First-principles data

Crystal & Space group & System & Theory & Remark & Result \\
\hline
one Ta adatom on the Cu(110) surface biaxially compressed by 3% & - & - & PBEsol & not checked against measurements; the adatom is metastable, as it's lower once it enters or rearranges the surface; the adatom is partly embedded, or the surface buckles under it & hopping diffusion barrier in the easiest direction 0.346 eV; hopping diffusion barrier in the second easiest direction 2.831 eV; barrier for exchange with a surface atom 0.175 eV \\
amorphous gallium-zinc oxide (1:2 Ga:Zn) & - & Zn atom (with a share of the trapped electrons; neighbours O at 2.02, 2.07 and 2.17 Å; nearest metal Zn at 2.40 Å; 3.74 Å from the defect) at interstitial H (charge -1; as a hydroxyl; nearest metals Ga at 2.4 Å, Ga at 2.5 Å, Zn at 2.8 Å, Ga at 2.8 Å and Zn at 3.3 Å) & r2SCAN & a learned potential made the glass; it may ionize in a larger cell; metals trap two of the electrons, and in HSE06 such forms are almost never as stable as charge +1; includes a lasting rearrangement of the glass & gain of s electrons in the atom's sphere (relative to the same atom without the defect) 0.08 \\
MgSe8Zn7 & #216 & Al_Zn, ordered alloy, 24g, 4 Se first neighbours averaging 2.46 Å, optimal growth conditions for this defect, elemental-referenced chemical potentials -0.07 eV for Al and 0 eV for Zn & r2SCAN with HSE06 band edges & not checked against measurements & formation energy with Fermi level at valence band top (charge +1) -1.60 eV; formation energy with Fermi level in mid gap -0.35 eV \\
zinc-blende ZnS & F-43m & Co on Zn's site & DD-RSH-CAM & - & distance from the Co atom to its nearest neighbour, S (charge 0) 2.35 Å; displacement of the Co atom from the lattice site (charge 0) 0.02 Å \\
slab model of the orthorhombic Pca21 HfO2 (111) surface (free-standing, 6 cation layers) & - & polar axis c, with 1 × (OH⁻ added on the positive face and H⁺ added on the negative face), doped with 1 Si for Hf per 45 Å² cell, dopants in the middle layers & PBEsol on r2SCAN+rVV10 geometries & not checked against measurements & solution energy (taking up α-cristobalite and giving off monoclinic HfO2) 1.956 eV per Si \\
ZrB2 & P6/mmm & Li migration by the interstitial mechanism & r2SCAN & - & Bader charge of Li (at the transition state) 0.74 e; magnetic moment of Li (at the transition state) 0 μB; relaxation volume (at the transition state) 9.1 Å³; shortest Li-Zr distance (at the transition state) 1.91 Å; shortest Li-B distance (at the transition state) 2.03 Å \\
ZrO2 in the polar orthorhombic Pca2_1 structure with S substituted on 1.56% of the anion sites & - & polarization flipped uniformly in a stress-free Zr32O63S cell, Pbcm route with oxygen moving to the other side of the cation planes & PBEsol & the same calculation in r2SCAN+rVV10 missed its lab check; real films switch at far lower fields & intrinsic coercive field from the path's steepest slope (forward) 13.1 MV/cm; intrinsic coercive field from the path's steepest slope (backward) 13.1 MV/cm \\
interstitially incorporated B in amorphous Zr41Si11N48 & - & initially placed in the largest voids and relaxed, averaged over sites & r2SCAN & a learned potential made the glass & Bader charge of B (at rest) 0.15 e; Bader volume of B (at rest) 10.7 Å³; magnetic moment of B (at rest) 0 μB; distance from B to its nearest atom (at rest) 1.57 Å \\